DFT results

Sr2MnZnO2S2 [#8], neutral Mn vacancy, 32-atom cell / r2SCAN+rVV10 / total spin moment per cell: 5 Bohr magnetons / largest atomic spin magnetic moment: 3.546 Bohr magnetons
Na2LiTaS4 [#111], W atom occupying a Ta lattice site, 1 in 4 / r2SCAN / a: 6.864 angstrom / c-axis length: 6.063 angstrom / average distance from the dopant site to its 4 nearest neighbors: 2.246 angstrom / per-atom volume change ΔV/V0: -0.555 %